Computed values

* amorphous In-Zn-O with In:Zn = 2:1, In atom (bonded to 5 O; 3.60 Å from the defect) at an O vacancy (charge +2; the missing O was bonded to 3 In; nearest metals In at 2.3 Å, In at 2.3 Å, In at 2.4 Å, Zn at 3.1 Å and In at 3.6 Å): r2SCAN (remark: such values missed their lab check, which had only other elements; a learned potential made the glass) quadrupole coupling C_Q of ¹¹⁵In 232 MHz, field-gradient asymmetry η 0.86
* amorphous In-Zn-O with In:Zn = 5:1, In atom (bonded to 5 O at 2.07 to 2.22 Å) (the higher in coupling of 2 such), quenched sample no. 7, free of defects: HSE06 on r2SCAN geometries (remark: such values missed their lab check, which had only other elements; a learned potential made the glass) quadrupole coupling C_Q of ¹¹⁵In 386 MHz
* amorphous 3:2:1 indium-gallium-zinc oxide, In atom (bonded to 4 O and 1 H; to 6 O without the defect; 1.87 Å from the defect) at interstitial H (charge -1; as H on metal; nearest metals Zn at 1.8 Å, In at 1.9 Å, Ga at 2.6 Å, Ga at 3.0 Å and In at 3.0 Å): LAK on r2SCAN geometries (remark: such values missed their lab check, which had only other elements; a learned potential made the glass; usually not the lowest form at this charge) quadrupole coupling C_Q of ¹¹⁵In 155 MHz
* amorphous In-Ga oxide (In:Ga = 2:1), In atom (bonded to 6 O at 2.07 to 2.26 Å), defect-free, quenched sample 7: r2SCAN (remark: such values missed their lab check, which had only other elements; a learned potential made the glass; the sign means little, as η is near 1) quadrupole coupling C_Q of ¹¹⁵In 143 MHz, field-gradient asymmetry η 0.98
* amorphous In-Ga-Zn oxide (In:Ga:Zn = 10:1:1), In atom (bonded to 6 O; 3.38 Å from the defect) at interstitial H (charge -1; as a hydroxyl; nearest metals In at 2.4 Å, In at 2.7 Å, In at 2.8 Å, Ga at 2.9 Å and In at 3.4 Å): HSE06 on r2SCAN geometries (remark: such values missed their lab check, which had only other elements; a learned potential made the glass; the structure isn't a minimum in HSE06; it may ionize in a larger cell; metals trap two of the electrons, and in HSE06 such forms are almost never as stable as charge +1; includes a lasting rearrangement of the glass) quadrupole coupling C_Q of ¹¹⁵In -320 MHz
* amorphous In-Ga-Zn oxide (In:Ga:Zn = 4:1:1), In atom (bonded to 5 O at 2.06 to 2.33 Å), defect-free, quenched sample 7: r2SCAN (remark: such values missed their lab check, which had only other elements; a learned potential made the glass) quadrupole coupling C_Q of ¹¹⁵In -200 MHz, field-gradient asymmetry η 0.77
* amorphous In-Ga oxide (In:Ga = 1:1), In atom (bonded to 5 O; 2.55 Å from the defect) at interstitial H (charge -1; as a hydroxyl; nearest metals Ga at 2.4 Å, In at 2.5 Å, In at 2.6 Å, Ga at 2.6 Å and Ga at 2.8 Å): LAK on r2SCAN geometries (remark: such values missed their lab check, which had only other elements; a learned potential made the glass; it may ionize in a larger cell; metals trap two of the electrons, and in HSE06 such forms are almost never as stable as charge +1; includes a lasting rearrangement of the glass) quadrupole coupling C_Q of ¹¹⁵In 279 MHz
* amorphous In-Ga-O with In:Ga = 3:1, In atom (bonded to 6 O at 2.03 to 2.51 Å), quenched sample no. 7, free of defects: HSE06 on r2SCAN geometries (remark: such values missed their lab check, which had only other elements; a learned potential made the glass; the sign means little, as η is near 1) quadrupole coupling C_Q of ¹¹⁵In -365 MHz
* amorphous In-Zn oxide (In:Zn = 1:2), In atom (bonded to 4 O; 2.63 Å from the defect) at interstitial H (charge -1; as a hydroxyl; nearest metals Zn at 2.4 Å, Zn at 2.4 Å, In at 2.6 Å, In at 2.7 Å and Zn at 2.7 Å): r2SCAN (remark: such values missed their lab check, which had only other elements; a learned potential made the glass; it may ionize in a larger cell; metals trap two of the electrons, and in HSE06 such forms are almost never as stable as charge +1; includes a lasting rearrangement of the glass) quadrupole coupling C_Q of ¹¹⁵In 284 MHz, field-gradient asymmetry η 0.53
* amorphous In-Zn oxide (In:Zn = 1:1), In atom (bonded to 5 O; 3.93 Å from the defect) at interstitial H (charge -1; as H on metal; nearest metals In at 1.8 Å, Zn at 2.6 Å, In at 3.1 Å, Zn at 3.1 Å and Zn at 3.1 Å): HSE06 on r2SCAN geometries (remark: such values missed their lab check, which had only other elements; a learned potential made the glass; usually not the lowest form at this charge) quadrupole coupling C_Q of ¹¹⁵In -171 MHz
* amorphous 2:1:2 indium-gallium-zinc oxide, In atom (bonded to 6 O; 3.91 Å from the defect) at an O vacancy holding two H (charge 0; as two H on metals; the missing O was bonded to 2 In and 1 Zn; nearest metals Zn at 2.0 Å, In at 2.1 Å, Zn at 2.9 Å, In at 3.1 Å and Zn at 3.4 Å): r2SCAN (remark: such values missed their lab check, which had only other elements; a learned potential made the glass; includes a lasting rearrangement of the glass) quadrupole coupling C_Q of ¹¹⁵In 334 MHz, field-gradient asymmetry η 0.44
* am-In2O3, In atom (bonded to 5 O; 3.94 Å from the defect) at an O vacancy holding two H (charge 0; as two H on metals; the missing O was bonded to 4 In; nearest metals In at 2.1 Å, In at 2.2 Å, In at 2.4 Å, In at 2.9 Å and In at 3.9 Å): r2SCAN (remark: such values missed their lab check, which had only other elements; a learned potential made the glass; the sign means little, as η is near 1) quadrupole coupling C_Q of ¹¹⁵In -162 MHz, field-gradient asymmetry η 0.95